DFT results

Crystal  Case  Theory  Remark  Position of the +2/0 charge transition level relative to the valence-band maximum of 4H-SiC [eV]
O interstitial near the interface of SiO2 on both c-plane faces of 4H-SiC (model no. 3)  0.7 Å into the amorphous SiO2 from interface 1, the Si face, (0001), of 4H-SiC against SiO2, bonded to 1 C + 1 Si at charge +2, bonded to 2 Si at charge -2  r²SCAN  one site in one model; the same calculation in HSE06 missed its lab check  0.03